Computed values

RbAu3Se2 (P63/mmc) was studied in HSEsol, where its formation enthalpy equals -0.41 eV/atom.
Within r²SCAN, orthorhombic TiMo₃Mn₂B₄ (#38) is found to have a formation enthalpy of -0.57 eV/atom.
MnSc2CrO7 (C2/m) was studied in r²SCAN, where its max. atomic moment equals 2.56 Bohr magnetons, its magnetization equals 0.53 T and its FM stabilisation energy against the most favourable competing order equals 6 meV per magnetic atom.
cubic Li₇Ni₄Si₄ (#215) (no spin) was studied in r²SCAN, where its density equals 3.72 g/cm3, its E_coh equals 3.52 eV/atom and its DOS at E_F equals 0.42 per eV per atom.
trigonal Li₂CdAl₂Te₅ (#156) was studied in HSEsol, where its calculated smallest direct gap equals 1.13 eV, its density equals 4.80 g/cm3 and its signed distance to the hull of all other phases (positive above) equals 128 meV/atom.
monoclinic Fe₂CoRuSb₈ (#10) was studied in r²SCAN, where its formation enthalpy equals -0.04 eV/atom.
HeCo2F6 (C2) was studied in r²SCAN+U, where its formation enthalpy equals -1.87 eV/atom.
spinel Co₂MnS₄ was studied in r²SCAN, where its formation enthalpy equals -0.68 eV/atom.
orthorhombic CsRbCuP (#38) was studied in GGA-PBE, where its average volume per atom equals 32.3 Å^3/atom.
tetragonal InBr₂ (#88) was studied in r²SCAN, where its density equals 4.23 g/cm3, its signed distance to the hull of all other phases (positive above) equals 24 meV/atom and its E_coh equals 2.61 eV/atom. Experimentally, InBr2 (Pnna) has a density of 4.22 g/cm³.
Within r²SCAN+rVV10, monoclinic RbMnO₂ (#12) is found to have a max. atomic moment of 3.24 Bohr magnetons, a magnetization of 0.00 T and a FM stabilisation energy against the most favourable competing order of -61 meV per magnetic atom.
Within r²SCAN+U, VMoO5 (P4/nmm) is found to have a total magnetic moment per atom of 0.00 Bohr magnetons per atom.